First-principles data

ordered Hg0.25Zn0.75Se0.25Te0.75 in P3m1, trigonal, point defect Bi_Te (next to 1 Hg and 3 Zn), 1 out of 12 / DFT-r2SCAN / a-axis length 4.299 Å / lattice constant c 14.36 Å / ⟨d⟩ from the doped site to its 4 NNs 2.671 Å / change in cell volume per atom 0.030 %
Cu2GeS3 in Imm2, Au substituting for Ge, 1 in 5 / DFT-r2SCAN / a-axis length 3.733 Å / lattice parameter b 11.11 Å / lattice constant c 5.325 Å / ⟨d⟩ from the doped site to its 4 NNs 2.441 Å / change in cell volume per atom 0.525 %
Cu2MgSiSe4 in Pmn21, orthorhombic, point defect Ag_Si, 1 out of 4 / DFT-r2SCAN / a-axis length 7.982 Å / lattice parameter b 6.817 Å / lattice constant c 6.571 Å / ⟨d⟩ from the doped site to its 4 NNs 2.548 Å / change in cell volume per atom 1.730 %
SnCoNa2O4 in P2/m, monoclinic / DFT-r2SCAN / a-axis length 5.454 Å / lattice parameter b 3.116 Å / lattice constant c 5.662 Å
AgLa3Mg2 in C2/m, monoclinic, point defect Hf_La (next to 4 Ag, 6 La and 4 Mg), 1 out of 12 / DFT-r2SCAN / a-axis length 5.552 Å / lattice parameter b 16.28 Å / lattice constant c 3.879 Å / ⟨d⟩ from the doped site to its 14 NNs 3.414 Å / change in cell volume per atom -3.039 %
NiPd3Sb8 in R-3, rhombohedral / DFT-r2SCAN / a-axis length 9.129 Å / lattice constant c 11.21 Å / ρ_calc 8.321 g/cm³ / mean nearest-neighbour (NN) spacing 2.631 Å / shortest interatomic distance 2.600 Å
RhMn4Ta in F-43m, cubic, point defect Ru_Rh, 1 out of 4 / DFT-r2SCAN / a-axis length 6.632 Å / ⟨d⟩ from the doped site to its 16 NNs 2.780 Å / change in cell volume per atom -0.120 %
TaTi2Sb in P42/mmc, tetragonal, point defect Nb_Ta, 1 out of 8 / DFT-r2SCAN / a-axis length 5.205 Å / lattice constant c 5.276 Å / ⟨d⟩ from the doped site to its 14 NNs 3.037 Å / change in cell volume per atom 0.026 %
Sn4AuSb3 in Pmn21, orthorhombic / DFT-PBEsol / a-axis length 9.171 Å / lattice parameter b 7.953 Å / lattice constant c 7.554 Å
HfCo2Si2 in I4/mmm, tetragonal, point defect Ir_Hf, 1 out of 5 / DFT-r2SCAN / a-axis length 3.700 Å / lattice constant c 9.585 Å / ⟨d⟩ from the doped site to its 16 NNs 2.987 Å / change in cell volume per atom 0.397 %
In7P2Sb5 in Cm, monoclinic, point defect Pb_In (site 4 of 7), 1 out of 21 / DFT-r2SCAN / a-axis length 7.830 Å / lattice parameter b 4.522 Å / lattice constant c 25.98 Å / ⟨d⟩ from the doped site to its 4 NNs 2.927 Å / change in cell volume per atom 0.856 %
Zn3Cd4Se2Te5 in R3m, rhombohedral / DFT-r2SCAN / a-axis length 4.410 Å / lattice constant c 76.02 Å
Sr2AgZn4Ga3 in P-4m2 / DFT-r2SCAN / a-axis length 4.439 Å / lattice constant c 10.43 Å
ScZr2Fe in Pnma / DFT-r2SCAN / a-axis length 6.312 Å / lattice parameter b 8.905 Å / lattice constant c 5.722 Å / ρ_calc 5.850 g/cm³ / mean nearest-neighbour (NN) spacing 2.510 Å / shortest interatomic distance 2.497 Å
ordered Hf0.25Zr0.75S1.5Se0.5 in P1, triclinic / r2SCAN+D3(BJ) / a-axis length 3.689 Å / lattice parameter b 6.384 Å / lattice constant c 12.47 Å
Mn2CoB2 in Cmmm, Pd substituting for Co, 1 in 6 / DFT-r2SCAN / a-axis length 2.945 Å / lattice parameter b 10.65 Å / lattice constant c 2.994 Å / ⟨d⟩ from the doped site to its 2 NNs 2.211 Å / change in cell volume per atom 2.312 %
Al7Ni5Ca in C2, monoclinic / DFT-r2SCAN / a-axis length 9.924 Å / lattice parameter b 8.431 Å / lattice constant c 4.963 Å
CaB2N4H16 in C2/m, monoclinic, point defect Si_B, 1 out of 6 / r2SCAN+D3(BJ) / a-axis length 10.12 Å / lattice parameter b 8.543 Å / lattice constant c 4.574 Å / ⟨d⟩ from the doped site to its 4 NNs 1.530 Å / change in cell volume per atom 4.103 %
InGa4P2Sb3 in Cm, As substituting for Sb (next to 2 Ga and 2 In), 1 in 9 / DFT-r2SCAN / a-axis length 7.204 Å / lattice parameter b 21.03 Å / lattice constant c 4.173 Å / ⟨d⟩ from the doped site to its 4 NNs 2.555 Å / change in cell volume per atom -1.507 %
GeS2 (germanium disulfide) in Fdd2, orthorhombic, point defect Mn_Ge (site 1 of 2), 1 out of 12 / DFT-r2SCAN / a-axis length 11.78 Å / lattice parameter b 22.84 Å / lattice constant c 7.064 Å / ⟨d⟩ from the doped site to its 4 NNs 2.194 Å / change in cell volume per atom -5.615 %
Ni6Pt3Co5 in P3m1, trigonal / DFT-PBEsol / a-axis length 2.577 Å / lattice constant c 28.51 Å
In3Au4Sb3 in P3m1, trigonal / DFT-PBEsol / a-axis length 4.556 Å / lattice constant c 13.15 Å / ρ_calc 10.52 g/cm³ / mean nearest-neighbour (NN) spacing 2.814 Å / shortest interatomic distance 2.765 Å
WO3 in Pm-3m, Cu substituting for W, 25% Cu / DFT-r2SCAN / a-axis length 3.782 Å / ⟨d⟩ from the doped site to its 6 NNs 1.917 Å / change in cell volume per atom -1.119 %
cubic BaFeO3 in Pm-3m, Sb substituting for Fe, 1 in 7 / DFT-r2SCAN / a-axis length 3.982 Å / ⟨d⟩ from the doped site to its 6 NNs 2.001 Å / change in cell volume per atom 3.276 %